Simulation summary

| crystal | system | method | remark | result |
|---|---|---|---|---|
| freestanding anatase (I41/amd) TiO2 (101) slab with 4 cation layers | 2×1 surface unit cell, area 39 Å², HF adsorbed on both sides, 2 on each | r²SCAN+rVV10 | not checked against measurements | mean cation q_Bader (cation layer 1 from the surface, two-face average) 2.38 e; mean cation q_Bader (cation layer 2 from the surface, two-face average) 2.36 e |
| a free-standing (001) film of 6 cation layers cut from polar orthorhombic (Pca21) Hf0.5Zr0.5O2 | polar axis c, Hf and Zr in alternate planes, with 1 × (O²⁻ added on the positive face and O²⁻ taken off on the negative face) per 26 Å² cell, faces named by its polarization as cut | r²SCAN+rVV10 | not checked against measurements; the film left that phase as it relaxed, and what it became depends on the search | avg. cation Bader charge, cation layer no. 1 from positive polar face 2.60 e; avg. cation Bader charge, cation layer no. 2 from positive polar face 2.66 e; avg. cation Bader charge, cation layer no. 3 from positive polar face 2.66 e; avg. cation Bader charge, cation layer no. 4 from positive polar face 2.66 e; avg. cation Bader charge, cation layer no. 5 from positive polar face 2.66 e; avg. cation Bader charge, cation layer no. 6 from positive polar face 2.60 e |
| free-standing (011) slab of monoclinic (P21/c) ZrO2 with 7 cation layers | bare surfaces | r²SCAN+rVV10 | not checked against measurements | mean Bader charge of the cations in cation layer 1 from the higher-vacuum-level face 2.58 e; mean Bader charge of the cations in cation layer 2 from the higher-vacuum-level face 2.66 e; mean Bader charge of the cations in cation layer 3 from the higher-vacuum-level face 2.68 e; mean Bader charge of the cations in cation layer 4 from the higher-vacuum-level face 2.67 e; mean Bader charge of the cations in cation layer 5 from the higher-vacuum-level face 2.67 e; mean Bader charge of the cations in cation layer 6 from the higher-vacuum-level face 2.66 e |
| a free-standing (100) film of 6 cation layers cut from antipolar orthorhombic (Pbca) HfO2 | indexed on a 10.0 × 5.2 × 5.0 Å cell, at +1.5% biaxial strain, bare | r²SCAN+rVV10 | not checked against measurements; it may have no barrier to the lower form; only metastable | mean cation q_Bader (cation layer 1 from the surface, two-face average) 2.57 e; mean cation q_Bader (cation layer 2 from the surface, two-face average) 2.65 e; mean cation q_Bader (cation layer 3 from the surface, two-face average) 2.66 e |
| freestanding (0001)-oriented film of wurtzite AlN (P63mc, 6 cation layers thick) | cell: 2×2, cell area: 33 Å², adsorbates per cell: 3 × (F⁻ on positive face + H⁺ on negative face) | r²SCAN+rVV10 | not checked against measurements | avg. cation Bader charge, cation layer no. 1 from positive polar face 2.44 e; avg. cation Bader charge, cation layer no. 2 from positive polar face 2.41 e; avg. cation Bader charge, cation layer no. 3 from positive polar face 2.41 e; avg. cation Bader charge, cation layer no. 4 from positive polar face 2.41 e; avg. cation Bader charge, cation layer no. 5 from positive polar face 2.41 e; avg. cation Bader charge, cation layer no. 6 from positive polar face 2.41 e |
| unsupported (0001) slab of corundum-type α-Al2O3 (space group R-3c) containing 8 cation layers | each surface loses 1 O per 20 Å² cell and gains 2 F per O lost, hkl referred to a 4.8 × 4.8 × 13.0 Å cell | r²SCAN+rVV10 | not checked against measurements | mean cation q_Bader (cation layer 1 from the surface, two-face average) 2.51 e; mean cation q_Bader (cation layer 2 from the surface, two-face average) 2.52 e; mean cation q_Bader (cation layer 3 from the surface, two-face average) 2.52 e; mean cation q_Bader (cation layer 4 from the surface, two-face average) 2.52 e |
| unsupported 5-cation-layer slab model of the (111) surface of cubic fluorite CeO2 (Fm-3m) | H2O uptake: 7 per 51 Å² per face | r²SCAN+rVV10 | not checked against measurements | mean cation q_Bader (cation layer 1 from the surface, two-face average) 2.41 e; mean cation q_Bader (cation layer 2 from the surface, two-face average) 2.39 e; mean cation q_Bader (cation layer 3 from the surface, two-face average) 2.39 e |
| free-standing (0001) film of 5 cation layers cut from layered hexagonal (P63/mmc) GaN | 3.3 x 3.3 x 4.7 Å reference cell for hkl, uncovered surfaces | r²SCAN+rVV10 | not checked against measurements | mean cation q_Bader (cation layer 1 from the surface, two-face average) 1.62 e; mean cation q_Bader (cation layer 2 from the surface, two-face average) 1.67 e; mean cation q_Bader (cation layer 3 from the surface, two-face average) 1.67 e |
| free-standing rs-MgO(210) (bulk space group Fm-3m, thickness of 14 cation layers) | bare surfaces | r²SCAN+rVV10 | not checked against measurements | mean cation q_Bader (cation layer 1 from the surface, two-face average) 1.67 e; mean cation q_Bader (cation layer 2 from the surface, two-face average) 1.66 e; mean cation q_Bader (cation layer 3 from the surface, two-face average) 1.67 e; mean cation q_Bader (cation layer 4 from the surface, two-face average) 1.67 e; mean cation q_Bader (cation layer 5 from the surface, two-face average) 1.67 e; mean cation q_Bader (cation layer 6 from the surface, two-face average) 1.67 e |
| free-standing (101)-cut membrane of rutile-structured GeO2 (P42/mnm) comprising 6 cationic layers | ε_xx = ε_yy = +2%, clean slab | r²SCAN+rVV10 | not checked against measurements | mean cation q_Bader (cation layer 1 from the surface, two-face average) 2.45 e; mean cation q_Bader (cation layer 2 from the surface, two-face average) 2.56 e; mean cation q_Bader (cation layer 3 from the surface, two-face average) 2.57 e |